2H-AgInO2 [P63/mmc], neutral O vacancy, O-rich by r²SCAN -> formation enthalpy 3.49 eV
bismuth copper oxytelluride [No. 129], (102) surface plane by r²SCAN -> adsorption energy of intact H₂O (r²SCAN) -0.64 eV
Co2 Ru1 Sc8 [No. 12] by r2SCAN+rVV10 -> density ρ 4.55 g cm⁻³, energy relative to competing phases 41 meV atom⁻¹, atomisation energy per atom 4.78 eV atom⁻¹, D(E_F) 1.05 per eV per atom
Ge1 Ir1 [No. 62], (010) surface plane by PBEsol -> vacuum work function 4.83 eV
Mg1 O8 Pb2 Sr3 [No. 6] by r²SCAN -> mean atomic volume 14.9 A^3/atom
Cu1 Ga1 Te4 Zn2 [No. 121] by r²SCAN -> net spin moment 0.00 μB per atom
In4 Pt1 Sr1 [No. 63] by r2SCAN+rVV10 -> elongation of the Wulff shape 1.03, particle flatness (Wulff model) 1, percentage of total facet area from the dominant form in the equilibrium morphology 31 %, weighted surface energy of the Wulff shape 0.973 J m-2, formation energy of a 5 nm nanoparticle -0.432 eV atom⁻¹, equilibrium crystal shape (ECS) sphericity Ψ 0.96
C5 Zr8 [No. 166] by r²SCAN -> density ρ 6.27 g cm⁻³, energy relative to competing phases 26 meV atom⁻¹, atomisation energy per atom 7.26 eV atom⁻¹, D(E_F) 0.30 per eV per atom
C3 Re1 Y3 [No. 63] by r2SCAN+rVV10 -> mean atomic volume 16.6 A^3/atom
As15 Si1 Zr16 [No. 229] by r²SCAN -> bulk modulus B 125 GPa
Cd2Ga2Se5 [R3m] by r2SCAN+rVV10 -> mean atomic volume 25.2 A^3/atom
F48 Fe15 Ni1 Rb16 [No. 69] by r2SCAN+U -> heat of formation -2.78 eV atom⁻¹
KTa2Te4 [C2/m] by r²SCAN -> bulk modulus B 34 GPa
PbNi2V2O8 [I41cd], (110) surface by r2SCAN+U -> specific surface energy 1.05 J m-2
Ba1 F5 Mn1 [No. 19] by r2SCAN+rVV10 -> heat of formation -3.53 eV atom⁻¹
Mn2 Nd1 Si2 [No. 139] by r²SCAN -> heat of formation -0.62 eV atom⁻¹
Hf4 N2 Ni1 [No. 63], (131) surface plane, NSP calculation by r²SCAN -> specific surface energy 2.19 J m-2
Ba2Sr(BO3)2 [C2/m] by HSE06 -> calculated band-gap energy 5.33 eV
B10 Rh14 Sr5 [No. 69] by r²SCAN -> heat of formation -0.63 eV atom⁻¹
Cu2HgGeTe2Se2 [C2] by the study of doping limits (r2SCAN+rVV10, against HSE06's band edges) -> E_C − E_F at the n-type doping limit 0.02 eV, E_pin(p-type) − E_VBM -0.13 eV, minimum of the electron and hole doping limits -0.13 eV
TiV2N [C2221], (010) surface by the study of a molecule's splitting in DFT (r2SCAN, on a path from the gas that only a learned potential relaxed) (remark: on the V2N side of (010)) -> kinetic barrier to dissociative adsorption of H₂ gas with the r2SCAN meta-GGA 0 eV
Na₂Ni₂C₁₂O₁₂·2H₂O [No. 14] by r²SCAN (remark: the magnetic order is undecided) -> net spin moment 0.06 μB per atom
epsilon-iron monosilicide [No. 198] by r2SCANh -> heat of formation -0.15 eV atom⁻¹; vs experimental value: formation enthalpy = -80.3 kJ/mol (298 K)
zinc orthostannate [No. 91] by HSE06 -> calculated direct gap E_g^dir 3.26 eV, calculated electronic band gap E_g with SOC included 3.26 eV
chalcopyrite zinc tin arsenide, (110) surface plane by r²SCAN -> E_vac − E_VBM 5.08 eV
Br2 Ho2 N1 [No. 166] by r2SCAN+rVV10 (remark: 4f moments left out) -> net spin moment 0.00 μB per atom
zinc-blende GeSi [No. 216], interstitial silver atom by r²SCAN -> partial atomic volume of a single added Ag atom 14.7 Å^3, ΔM_tot of the cell on adding one Ag atom 0.00 μB
zinc thiogallate [No. 111] by HSE06 -> calculated band-gap energy 3.14 eV
Co2Si [Pnma] by PBEsol -> heat of formation -0.54 eV atom⁻¹; vs experimental value: formation enthalpy = -115 kJ/mol (298 K)
Cd1 S27 Zn26 [No. 216] by r2SCANh -> density ρ 4.16 g cm⁻³, energy relative to competing phases 4 meV atom⁻¹
Ir3 Zn8 [No. 12], neutral zinc vacancy defect by r²SCAN -> vacancy-induced change in total magnetic moment 0.00 μB
In3 S6 Sb1 [No. 11] by HSE06 -> calculated band-gap energy 2.28 eV